{"compound": "TaNbN2", "space_group": "P3m1", "method": "WC", "mean density of states in a window of roughly ±0.4 eV centred on E_F [states/eV per atom]": 0.205}
{"compound": "Bi3SbS6", "system": "(110) thin film, around 8 Å in thickness, indices relative to the ordered structure's axes", "method": "HSEsol", "theoretical minimum direct band gap [eV]": 1.228}
{"compound": "rhombohedral MgCdZn4S6", "space_group": "R3m, no. 160", "system": "Al substituting for Cd (Al_Cd), 1 out of 4", "method": "r2SCAN meta-GGA", "unit-cell parameter a [Å]": 3.894, "c lattice constant [Å]": 57.37, "average distance from the impurity site to the 4 nearest atoms [Å]": 2.276, "relative change in volume per atom [%]": -0.258}
{"compound": "orthorhombic CoPtNi2SiGe", "space_group": "Imm2, no. 44", "method": "DFT-LDA", "mean density of states in a window of roughly ±0.4 eV centred on E_F [states/eV per atom]": 0.740}
{"compound": "rhombohedral Ca2Pt3Sb", "space_group": "R-3m, no. 166", "system": "neutral antisite Sb on the Pt sublattice (Sb_Pt), cell size N_atoms = 24", "method": "DFT (PBEsol)", "mean density of states in a window of roughly ±0.4 eV centred on E_F [states/eV per atom]": 0.397}
{"compound": "cubic Ba2TiNbO6", "space_group": "Fm-3m, no. 225", "system": "Pt substituting for Ti (Pt_Ti), 1 out of 4", "method": "PBEsol+DMFT", "largest paramagnetic-state d-shell local moment at long times [Bohr magnetons]": 0.149, "maximum equal-time d-shell moment [Bohr magnetons]": 1.414}
{"compound": "monoclinic Ba2CN2Br2", "space_group": "C2/m, no. 12", "system": "neutral missing Ba atom (v_Ba), 28-atom supercell, elemental reference states", "method": "r²SCAN+rVV10", "E_f [eV]": 8.52}
{"compound": "orthorhombic NaCaVO4", "space_group": "Cmcm, no. 63", "system": "W substituting for vanadium (W_V), 1 out of 4", "method": "r²SCAN+D3(BJ)", "substitution energy E_sub [eV]": 2.98}
{"compound": "VInF3", "space_group": "Pm-3m", "system": "Ti substituting for V, 1 in 6", "method": "r²SCAN0", "theoretical energy separation between the highest filled and lowest empty states [eV]": 1.991, "net magnetic moment of the simulation cell (spin only) [Bohr magnetons]": 1, "maximum local spin moment [Bohr magnetons]": 2.460}
{"compound": "B20 PtAl", "space_group": "P2_13, no. 198", "system": "Si substituting for Pt (Si_Pt), with 12.5% silicon", "method": "r²SCAN+SOC", "mean density of states in a window of roughly ±0.4 eV centred on E_F [states/eV per atom]": 0.251}
{"compound": "AgCu2Sn4", "space_group": "R-3m", "method": "r2SCAN meta-GGA", "ΔH_f [eV atom⁻¹]": 0.07}
{"compound": "orthorhombic Zr3GeO(110)", "space_group": "Cmcm, no. 63", "system": "film thickness 6.7 Å", "method": "DFT (PBEsol)", "mean density of states in a window of roughly ±0.2 eV centred on E_F [states/eV per atom]": 0.880}
{"compound": "orthorhombic TiRh5", "space_group": "Cmmm, no. 65", "system": "Mn substituting for Ti (Mn_Ti), 1 out of 6", "method": "HSE06 hybrid DFT", "mean density of states in a window of roughly ±0.4 eV centred on E_F [states/eV per atom]": 0.697, "spin polarization near E_F [%]": 4.39, "net magnetic moment of the simulation cell (spin only) [Bohr magnetons]": 2.149, "maximum local spin moment [Bohr magnetons]": 4.248}
{"compound": "tetragonal Hf4ZrRh(110)", "space_group": "P4/mmm, no. 123", "system": "film thickness 6.8 Å", "method": "DFT (PBEsol)", "mean density of states in a window of roughly ±0.2 eV centred on E_F [states/eV per atom]": 1.208}
{"compound": "TaWMo4RuIr", "space_group": "Pmm2", "method": "DFT-LDA", "cell volume per atom [Å³ per atom]": 15.1}
{"compound": "tetragonal ErAgTe2(001)", "space_group": "P-42_1m, no. 113", "system": "film thickness 9.4 Å", "method": "PET-OMat-S (machine-learned potential)", "surface formation energy [J m⁻²]": 0.22}
{"compound": "LiH4AsCO3", "space_group": "P21/c", "method": "r²SCAN+rVV10", "ΔH_f [eV atom⁻¹]": -1.01}
{"compound": "rhombohedral ZnMoF6(11-20)", "space_group": "R-3, no. 148", "system": "film thickness 10.4 Å", "method": "HSE06 hybrid DFT", "ionization energy [eV]": 7.26}
{"compound": "trigonal Co2In3", "space_group": "P-3m1, no. 164", "method": "PET-OMat-S (machine-learned potential)", "min. optical phonon freq. at Γ (imag. as negative) [cm-1]": 107.0}
{"compound": "monoclinic Na2IrO4(001)", "space_group": "C2/m, no. 12", "system": "film thickness 15.7 Å", "method": "vdW-DF-cx", "remark": "doubtful: it includes the strain energy of another functional's geometry", "surface formation energy [J m⁻²]": 0.58}
{"compound": "tetragonal CaRh2GaGe", "space_group": "P4/nmm, no. 129", "method": "vdW-DF", "remark": "doubtful: it includes the strain energy of another functional's geometry", "ΔH_f [eV atom⁻¹]": -0.70}
{"compound": "tetragonal Ag2In5", "space_group": "I4/mmm, no. 139", "system": "Al substituting for In (Al_In) (site 2 of 3), 1 out of 25", "method": "HSE06 hybrid DFT", "substitution energy E_sub [eV]": 0.31}
{"compound": "orthorhombic Hf2TaGe6", "space_group": "C222, no. 21", "method": "optPBE-vdW", "mean density of states in a window of roughly ±0.4 eV centred on E_F [states/eV per atom]": 0.310}
{"compound": "monoclinic Pb5S2SeTe2", "space_group": "C2/m, no. 12", "system": "neutral missing Te atom (v_Te), 30-atom supercell, elemental reference states", "method": "r2SCAN meta-GGA", "remark": "doubtful", "E_f [eV]": 1.96}
{"compound": "orthorhombic CsRbPb2Bi2(010)", "space_group": "Imm2, no. 44", "system": "film thickness 10.5 Å", "method": "N12", "ionization energy [eV]": 3.05}
{"compound": "tetragonal Fe2CoPtNi2(110)", "space_group": "P4mm, no. 99", "system": "film thickness 7.3 Å", "method": "HISS", "mean density of states in a window of roughly ±0.2 eV centred on E_F [states/eV per atom]": 0.185, "spin polarization near E_F [%]": 33.87, "maximum local spin moment [Bohr magnetons]": 3.358}
{"compound": "CoPt3", "system": "(111) thin film, approximately 11 Å thick, with Fe on the outermost Co sites", "method": "DFT (PBEsol)", "mean density of states in a window of roughly ±0.2 eV centred on E_F [states/eV per atom]": 1.378, "spin polarization near E_F [%]": -37.07, "maximum local spin moment [Bohr magnetons]": 3.255}
{"compound": "orthorhombic Sr2InGaO5", "space_group": "Ima2, no. 46", "method": "r2SCAN meta-GGA", "electron band mass [m0]": 0.31}
{"compound": "monoclinic Ti6CN2O3", "space_group": "C2/m, no. 12", "method": "MACE-MPA-0 (machine-learned potential)", "incompressibility [GPa]": 212}
{"compound": "rhombohedral KNa2Au3As2", "space_group": "R-3m, no. 166", "system": "Sr substituting for Na (Sr_Na), 1 out of 8", "method": "r²SCAN+SOC", "remark": "doubtful", "substitution energy E_sub [eV]": -0.80}
{"compound": "cubic PtNiC6N6", "space_group": "Fm-3m, no. 225", "system": "neutral antisite C on the N sublattice (C_N), cell size N_atoms = 28", "method": "DFT (PBEsol)", "remark": "doubtful", "theoretical largest energy gap near the Fermi level [eV]": 1.049}
{"compound": "rhombohedral Ca6MoWO12", "space_group": "R-3, no. 148", "method": "DFT (PBEsol)", "cell volume per atom [Å³ per atom]": 13.7}